Calculated properties

When C on O's site next to interstitial Li in alpha-quartz SiO2 in P3221 (net spin 1 μB at charge +2 and 2 μB at charge +1, in a metastable form at charge +2) is calculated with DD-r²SCAN (remark: one charge is never the lowest (negative U); it has rearranged away from the named sites; the pair isn't bound at some charges; one vibration describes it poorly; such values missed their lab check), the Huang Rhys factor (charge +2, from the geometry of charge +1) is 56, the effective phonon energy (charge +2, along the +2/+1 configuration coordinate) is 28 meV, the Huang Rhys factor (charge +1, from the geometry of charge +2) is 30, the effective phonon energy (charge +1, along the +2/+1 configuration coordinate) is 31 meV and the emission width at 0 K (electron capture at charge +2) is 0.54 eV.